Calculated properties

| Compound | Case | Functional | Remark | Effective correlation energy U_eff at charge state 0 [eV] |
|---|---|---|---|---|
| Si-site Al near the boundary between SiO2 and polar-face 4H-SiC | site bound to 4 C in 4H-SiC, 1.4 Å from interface 2, where its (000-1) carbon face meets SiO2 | HSE06 | one site in one model; includes a wider rearrangement of the stack; this method missed its lab check | 1.78 |